First-principles data

formula, case, method, remark, result
amorphous In-Ga oxide (In:Ga = 1:2), "Ga atom (bonded to 5 O; 3.50 Å from the defect) at an O vacancy (charge +2; the missing O was bonded to 3 Ga; nearest metals Ga at 1.9 Å, Ga at 2.2 Å, Ga at 2.6 Å, In at 2.8 Å and Ga at 3.1 Å)", r²SCAN, "not checked against measurements; a learned potential made the glass; includes a lasting rearrangement of the glass; without the cell's charged background, about 0.2 eV higher per unit of positive charge; with the core hole its sign may differ", initial-state Ga 1s binding-energy shift (relative to its element's mean in the defect-free film) -0.25 eV; initial-state Ga 1s binding-energy shift (relative to the same atom without the defect) -0.09 eV
amorphous Ga₂O₃, "Ga atom (bonded to 5 O; 4.00 Å from the defect) at an O vacancy holding one H (charge -1; as H on metal; the missing O was bonded to 3 Ga; nearest metals Ga at 1.4 Å, Ga at 1.5 Å, Ga at 2.6 Å, Ga at 2.8 Å and Ga at 3.4 Å)", r²SCAN, "not checked against measurements; a learned potential made the glass; the structure isn't a minimum in HSE06; metals trap two of the electrons; without the cell's charged background, about 0.2 eV higher per unit of positive charge; with the core hole its sign may differ", initial-state Ga 1s binding-energy shift (relative to its element's mean in the defect-free film) -0.01 eV; initial-state Ga 1s binding-energy shift (relative to the same atom without the defect) -0.17 eV
amorphous Ga-Zn oxide (Ga:Zn = 5:1), "Ga atom (bonded to 4 O; 2.58 Å from the defect) at an O vacancy holding one H (charge +1; as H on metal; the missing O was bonded to 3 Ga; nearest metals Ga at 1.7 Å, Ga at 1.8 Å, Ga at 2.6 Å, Ga at 3.3 Å and Ga at 3.4 Å)", r²SCAN, "not checked against measurements; a learned potential made the glass; includes a lasting rearrangement of the glass; without the cell's charged background, about 0.2 eV higher per unit of positive charge; with the core hole its sign may differ", initial-state Ga 1s binding-energy shift (relative to its element's mean in the defect-free film) 0.17 eV; initial-state Ga 1s binding-energy shift (relative to the same atom without the defect) -0.08 eV
amorphous InGaZnO_x (In/Ga/Zn molar ratio 1/4/1), "Ga atom (bonded to 4 O; to 5 O without the defect; 2.97 Å from the defect) at interstitial H (charge +1; as a hydroxyl; nearest metals Ga at 2.4 Å, In at 2.8 Å, Ga at 2.8 Å, Ga at 3.0 Å and In at 3.1 Å)", r²SCAN, "not checked against measurements; a learned potential made the glass; without the cell's charged background, about 0.2 eV higher per unit of positive charge; with the core hole its sign may differ", initial-state Ga 1s binding-energy shift (relative to its element's mean in the defect-free film) -0.25 eV; initial-state Ga 1s binding-energy shift (relative to the same atom without the defect) 0.09 eV
amorphous gallium zinc oxide with an atomic Ga:Zn ratio of 2:1, "Ga atom (bonded to 4 O; 3.75 Å from the defect) at an O vacancy holding two H (charge 0; as two H on metals; the missing O was bonded to 3 Ga; nearest metals Ga at 1.8 Å, Ga at 2.1 Å, Ga at 2.2 Å, Zn at 3.4 Å and Ga at 3.5 Å)", r²SCAN, not checked against measurements; a learned potential made the glass; with the core hole its sign may differ, initial-state Ga 1s binding-energy shift (relative to its element's mean in the defect-free film) -0.15 eV; initial-state Ga 1s binding-energy shift (relative to the same atom without the defect) -0.34 eV
amorphous indium gallium oxide with an atomic In:Ga ratio of 1:5, "Ga atom (bonded to 4 O; 2.87 Å from the defect) at an O vacancy (charge 0; the missing O was bonded to 3 Ga; nearest metals Ga at 1.5 Å, Ga at 1.8 Å, Ga at 2.4 Å, Ga at 2.9 Å and In at 3.6 Å)", r²SCAN, not checked against measurements; a learned potential made the glass; with the core hole its sign may differ, initial-state Ga 1s binding-energy shift (relative to its element's mean in the defect-free film) 0.71 eV; initial-state Ga 1s binding-energy shift (relative to the same atom without the defect) 0.20 eV
amorphous gallium zinc oxide with an atomic Ga:Zn ratio of 1:1, "Ga atom (bonded to 4 O; 3.28 Å from the defect) at an O vacancy (charge 0; the missing O was bonded to 1 Ga and 2 Zn; nearest metals Ga at 1.5 Å, Zn at 1.8 Å, Zn at 2.1 Å, Ga at 2.8 Å and Ga at 3.3 Å)", r²SCAN, not checked against measurements; a learned potential made the glass; with the core hole its sign may differ, initial-state Ga 1s binding-energy shift (relative to its element's mean in the defect-free film) 0.05 eV; initial-state Ga 1s binding-energy shift (relative to the same atom without the defect) 0.03 eV
amorphous InGaZnO_x (In/Ga/Zn molar ratio 3/2/1), "Ga atom (bonded to 4 O; 3.77 Å from the defect) at an O vacancy holding one H (charge +1; as H on metal; the missing O was bonded to 2 In and 1 Ga; nearest metals Ga at 1.8 Å, In at 2.2 Å, In at 2.3 Å, In at 3.6 Å and Ga at 3.7 Å)", r²SCAN, "not checked against measurements; a learned potential made the glass; without the cell's charged background, about 0.2 eV higher per unit of positive charge; with the core hole its sign may differ", initial-state Ga 1s binding-energy shift (relative to its element's mean in the defect-free film) -0.36 eV; initial-state Ga 1s binding-energy shift (relative to the same atom without the defect) 0.10 eV
amorphous indium gallium oxide with an atomic In:Ga ratio of 1:1, "Ga atom (neighbours O at 1.86, 1.92, 1.94, 2.04, 2.10 and 2.21 Å; nearest metal Ga at 2.75 Å), non-defective cell, melt-quench realization 6", r²SCAN, not checked against measurements; a learned potential made the glass, initial-state Ga 1s binding-energy shift (relative to its element's mean in the defect-free film) -0.28 eV
amorphous gallium zinc oxide with an atomic Ga:Zn ratio of 1:5, "Ga atom (bonded to 4 O; 2.85 Å from the defect) at an O vacancy (charge +2; the missing O was bonded to 2 Ga and 1 Zn; nearest metals Zn at 2.3 Å, Ga at 2.9 Å, Ga at 2.9 Å, Zn at 3.0 Å and Zn at 3.2 Å)", r²SCAN, "not checked against measurements; a learned potential made the glass; includes a lasting rearrangement of the glass; without the cell's charged background, about 0.2 eV higher per unit of positive charge; with the core hole its sign may differ", initial-state Ga 1s binding-energy shift (relative to its element's mean in the defect-free film) 0.67 eV; initial-state Ga 1s binding-energy shift (relative to the same atom without the defect) 0.65 eV
amorphous InGaZnO_x (In/Ga/Zn molar ratio 2/3/1), "Ga atom (bonded to 5 O; 3.81 Å from the defect) at an O vacancy holding two H (charge 0; as two H on metals; the missing O was bonded to 1 In and 2 Ga; nearest metals Ga at 1.8 Å, In at 2.2 Å, Ga at 2.4 Å, Ga at 3.4 Å and Ga at 3.8 Å)", r²SCAN, not checked against measurements; a learned potential made the glass; with the core hole its sign may differ, initial-state Ga 1s binding-energy shift (relative to its element's mean in the defect-free film) -0.38 eV; initial-state Ga 1s binding-energy shift (relative to the same atom without the defect) 0.02 eV
amorphous gallium zinc oxide with an atomic Ga:Zn ratio of 1:2, "Ga atom (with a share of the trapped electrons; neighbours O at 1.87, 1.89 and 1.93 Å; nearest metal Zn at 2.43 Å; 4.1 Å from the defect) at interstitial H (charge -1; as a hydroxyl; nearest metals Ga at 2.3 Å, Zn at 2.4 Å, Zn at 2.6 Å, Zn at 2.7 Å and Zn at 3.0 Å)", r²SCAN, "not checked against measurements; a learned potential made the glass; metals trap two of the electrons, and in HSE06 such forms are almost never as stable as charge +1; includes a lasting rearrangement of the glass; without the cell's charged background, about 0.2 eV higher per unit of positive charge; with the core hole its sign may differ", initial-state Ga 1s binding-energy shift (relative to its element's mean in the defect-free film) -0.50 eV; initial-state Ga 1s binding-energy shift (relative to the same atom without the defect) -0.29 eV
amorphous InGaZnO_x (In/Ga/Zn molar ratio 5/1/6), "Ga atom (bonded to 4 O; 3.82 Å from the defect) at interstitial H (charge -1; as H on metal; nearest metals Zn at 1.6 Å, Zn at 1.9 Å, In at 2.0 Å, Zn at 2.2 Å and In at 3.4 Å)", r²SCAN, "not checked against measurements; a learned potential made the glass; usually not the lowest form at this charge; without the cell's charged background, about 0.2 eV higher per unit of positive charge; with the core hole its sign may differ", initial-state Ga 1s binding-energy shift (relative to its element's mean in the defect-free film) -0.02 eV; initial-state Ga 1s binding-energy shift (relative to the same atom without the defect) 0.07 eV
amorphous InGaZnO₄ generated with a cooling rate of 3 K/ps, "Ga atom (with a share of the trapped electrons; neighbours O at 1.88, 1.93 and 1.94 Å; nearest metal Zn at 2.40 Å; 1.53 Å from the defect) at an O vacancy with one H 3.6 Å away (charge -1; as H on metal; the missing O was bonded to 2 In and 1 Zn; the metals nearest to the vacant site are Zn at 1.4 Å, Ga at 1.5 Å, In at 2.4 Å, Zn at 2.9 Å and Zn at 3.5 Å)", r²SCAN, "not checked against measurements; a learned potential made the glass; metals trap two of the electrons, and in HSE06 such forms are almost never as stable as charge +1; without the cell's charged background, about 0.2 eV higher per unit of positive charge; with the core hole its sign may differ", initial-state Ga 1s binding-energy shift (relative to its element's mean in the defect-free film) 0.01 eV; initial-state Ga 1s binding-energy shift (relative to the same atom without the defect) 0.18 eV